Computed values

| Formula | Symmetry | System | Method | Remark | Electronic contribution to the dielectric constant | expt. |
|---|---|---|---|---|---|---|
| orthorhombic BaTi4O9 | Pmmn | - | LDA | - | 5.79 | - |
| α-GeSe | Pnma | - | BLYP | it relaxed far from the starting structure | 4.32 | - |
| Ba3Sr2Ti5O15 | C2/m | - | r²SCAN0 | - | 5.01 | - |
| stibnite Sb2S3 | - | - | GGA-PBE | - | 11.0 | electronic permittivity = 7.2 (orthorhombic, in the basal plane) |
| wulfenite (PbMoO4) | I41/a | - | HSEsol | - | 4.72 | - |
| MgAl2O4 spinel | - | - | r²SCAN | - | 2.90 | electronic permittivity = 2.96 (square of refractive index) |
| orthorhombic CaGa2O4 | Pna21 | - | GGA-PBE | - | 3.53 | - |
| tetragonal KIO4 | I41/a | - | B3LYP | - | 2.46 | - |
| tetragonal BaO2 | I4/mmm | - | r²SCAN0 | - | 3.12 | - |
| rhombohedral Bi2Te3 | R-3m | - | GGA-PBE | - | 24.2 | electronic permittivity = 85 (in the basal plane) |
| orthorhombic I | - | - | B3LYP | it relaxed far from the starting structure | 3.13 | - |
| BaFeF4 | Cmc21 | - | PBE+D3 | - | 2.80 | - |
| monoclinic CaV2O6 | C2/m | - | GGA-PBE | it relaxed far from the starting structure | 3.74 | - |
| orthorhombic InBr | Cmcm | - | r²SCANh | - | 6.41 | electronic permittivity = 6.5 |
| wurtzite GaN | P63mc | r2SCAN-optimized structure | r²SCAN with independent particles and HSE06's gap | - | 4.94 | electronic permittivity = 5.35 (wurtzite, high-frequency) |
| rock-salt PbSe | - | - | PBE+D3 | - | 21.9 | electronic permittivity = 25.2 (NaCl type, 77 K) |
| cubic BN | F-43m | - | r²SCAN+D3 | - | 4.45 | electronic permittivity = 4.5 (cubic, 300 K) |
| B1 CdO | - | - | r²SCAN+D3 | - | 5.78 | electronic permittivity = 5.4 |
| chalcopyrite AgGaS2 | - | r2SCAN-optimized structure | r²SCAN with independent particles and G0W0's gap | - | 5.81 | electronic permittivity = 5.7 (chalcopyrite) |
| monoclinic Ca2InNbO6 | P21/c | - | revPBE | - | 4.80 | - |
| β-CdP2 | - | r2SCAN-optimized structure | HSE | on the structure from r²SCAN | 8.17 | CdP2 (tetragonal): electronic permittivity = 7.7 (single crystal, along c, 300 K, infrared reflectivity oscillator fit) |
| KTP-type KTiO(AsO4) | - | - | r²SCANh | - | 3.30 | - |
| tetragonal spinel LiZnNbO4 | P4322 | - | revPBE | - | 4.46 | - |
| HoFeO3 perovskite | - | - | revPBE+D3 | - | 11.3 | - |